Simulation summary

| crystal | space group | functional | remark | density of states within about 0.2 eV of the Fermi energy [states/eV per atom] |
|---|---|---|---|---|
| In5Sn | No. 65 | DFT-HSE06 | doubtful | 0.361 |